r²SCAN+rVV10 predicts that LaPdBi2 (I4/mmm, No. 139) has a states at the Fermi level of 0.58 per eV per atom. r2SCAN meta-GGA gives Zr3CuZn3 (Imm2) a states at the Fermi level of 0.62 per eV per atom. r2SCAN meta-GGA predicts that HfTi2Ir2In3 (Amm2, No. 38) has a states at the Fermi level of 0.24 per eV per atom. r2SCAN meta-GGA predicts that La3Ni8Al (R3m, No. 160) has a states at the Fermi level of 0.57 per eV per atom. r2SCAN meta-GGA predicts that Sr2TiPt4Ga3 (P-4m2, No. 115) has a states at the Fermi level of 0.42 per eV per atom. r2SCAN meta-GGA predicts that CaAg10Zn2 (Fmmm, No. 69) has a states at the Fermi level of 0.29 per eV per atom. r2SCAN meta-GGA gives ZrPt9Zn2 (P4/mmm) a states at the Fermi level of 0.70 per eV per atom. r2SCAN meta-GGA predicts that Ca12Cu6In (Im-3, No. 204) has a states at the Fermi level of 0.76 per eV per atom. r2SCAN meta-GGA predicts that Mg5ZrAg4 (P4/mmm, No. 123) has a states at the Fermi level of 0.37 per eV per atom. r2SCAN meta-GGA gives Cu9Ag (Pmmm, No. 47) a states at the Fermi level of 0.28 per eV per atom. r2SCAN meta-GGA predicts that Ti4Au2Ga5 (P2/m, No. 10) has a states at the Fermi level of 0.44 per eV per atom. r2SCAN meta-GGA predicts that Mo6PtGe (Pm-3, No. 200) has a states at the Fermi level of 0.46 per eV per atom. r2SCAN meta-GGA gives YNi3Ga2 (P6/mmm, No. 191) a states at the Fermi level of 0.47 per eV per atom. r2SCAN meta-GGA predicts that YbNi4B (P6/mmm, No. 191) has a states at the Fermi level of 1.06 per eV per atom. r2SCAN meta-GGA predicts that MnPt5Bi (P4/mmm, No. 123) has a states at the Fermi level of 0.45 per eV per atom. r²SCAN+rVV10 gives SbSe (P-3m1, No. 164) a states at the Fermi level of 0.032 per eV per atom.